Simulation summary

La3SbAs2 (space group Immm) was studied in r²SCAN, where its density of states within about 0.4 eV of the Fermi level equals 0.105 states/eV per atom.
La2Ti4PdRh3 (space group Amm2) was studied in PBEsol (remark: doubtful: it relaxed to a cell whose proportions differ from the given one's by over 8%), where its density of states within about 0.4 eV of the Fermi level equals 0.873 states/eV per atom, its shear modulus (Hill average) equals 32.76 GPa, its Young's modulus (Hill average) equals 90.08 GPa, its highest zone-centre vibration of the computed cell equals 310.7 cm⁻¹, its energy of mixing from LaTi2Rh2 and LaTi2Pd2 in the I4/mmm structure equals -10.57 meV/atom and its Poisson's ratio (Hill average) equals 0.375.
Within PBEsol, RhAuNi2Ge2 (space group P4mm) is found to have a density of states within about 0.4 eV of the Fermi level of 0.254 states/eV per atom and a highest zone-centre vibration of the computed cell of 308.7 cm⁻¹.
Within PBEsol+SOC, Mn3Co (space group Pm-3m) (remark: doubtful) is found to have a density of states within about 0.4 eV of the Fermi level of 1.396 states/eV per atom.
Within optPBE-vdW, Hf2Zr2SeS4Te3 (space group Pm) is found to have a density of states within about 0.4 eV of the Fermi level of 0.184 states/eV per atom.
Within vdW-DF3-opt2, W2ZnO4 (space group Fd-3m) is found to have a density of states within about 0.4 eV of the Fermi level of 0.397 states/eV per atom.
ordered Ba2Zn0.5Cd0.5 (space group Cmmm) was studied in vdW-DF3-opt1, where its density of states within about 0.4 eV of the Fermi level equals 1.013 states/eV per atom.
Within PBEsol, IrNi2InC (space group P4/mmm) is found to have a density of states within about 0.4 eV of the Fermi level of 0.516 states/eV per atom and a highest zone-centre vibration of the computed cell of 849.9 cm⁻¹.